Simulation summary

- Li4Cl3Br [Cmmm], Se substituting for Br, 1 in 4: DFT (LDA) (remark: doubtful) net spin moment of the cell 0.333 μB, largest spin moment on one atom 0.207 μB
- Sr3HfTi2O9 [P4/mmm], La substituting for Sr (site 2 of 2), 1 in 6: DFT-PBE (remark: doubtful: the moment doesn't fit the electron count, so bands are partly filled on this k-mesh) net spin moment of the cell 0.684 μB, largest spin moment on one atom 0.149 μB
- monoclinic indium orthoniobate, W_Nb defect, 1 in 4: DFT (r2SCAN) net spin moment of the cell 1 μB, largest spin moment on one atom 0.671 μB
- cadmium metatitanate [Imma, No. 74], neutral V_Cd defect, 40-atom cell: DFT-PBEsol (remark: doubtful: the moment doesn't fit the electron count, so bands are partly filled on this k-mesh) net spin moment of the cell 1.574 μB, largest spin moment on one atom 0.088 μB
- WMoO6 [Amm2], neutral F interstitial, 32-atom cell: PW91 net spin moment of the cell 1 μB, largest spin moment on one atom 0.323 μB
- CsBrF4 [C2/m], S substituting for Br (site 2 of 2), 1 in 4: revPBE net spin moment of the cell 1 μB, largest spin moment on one atom 0.605 μB
- CdZn3O4 [Cm], neutral Cd vacancy (site 2 of 2), 32-atom cell: DFT-PBE (remark: doubtful: the moment doesn't fit the electron count, so bands are partly filled on this k-mesh) net spin moment of the cell 1.752 μB, largest spin moment on one atom 0.341 μB
- 2H-tungsten(IV) selenide, As_Se defect, under +4.5% of biaxial strain in the (0001) plane, 1 in 16: mBJ (remark: doubtful) net spin moment of the cell 0.205 μB, largest spin moment on one atom 0.033 μB
- cubic perovskite potassium zinc trifluoride [Pm-3m, No. 221], Ag_Zn defect, 1 in 8: DFT (r2SCAN) net spin moment of the cell 1 μB, largest spin moment on one atom 0.499 μB
- Ge5HfN8 [I-4, No. 82], Al_Ge defect (site 2 of 2), 1 in 10: DFT-PBEsol (remark: doubtful) net spin moment of the cell 1 μB
- NaBiS2 [R-3m], neutral Na-on-Bi antisite, 28-atom cell: DFT-PBEsol net spin moment of the cell 0.009 μB, largest spin moment on one atom 0.000 μB
- C6Si5Sn [R3, No. 146], neutral V_C defect (site 3 of 4), 24-atom cell: PBEsol0 (remark: doubtful) net spin moment of the cell 0.500 μB, largest spin moment on one atom 0.131 μB
- trigonal Cs3Sb2Br9 [P-3m1], Pb substituting for Sb, 1 in 4: DFT-PBEsol (remark: doubtful: the moment doesn't fit the electron count, so bands are partly filled on this k-mesh) net spin moment of the cell 0.556 μB, largest spin moment on one atom 0.052 μB
- CrF3 [R-3c], neutral H interstitial, 32-atom cell: DFT-PBE net spin moment of the cell 25 μB, largest spin moment on one atom 3.215 μB
- Ba2SrSn3O9 (barium strontium tin oxide) [P4/mmm, No. 123], Ga_Sn defect (site 1 of 2), 1 in 6: LAK (remark: doubtful) net spin moment of the cell 1 μB
- BrPTi [P3m1, No. 156], Si_P defect, 1 in 9: r2SCAN+rVV10 net spin moment of the cell 1 μB, largest spin moment on one atom 0.133 μB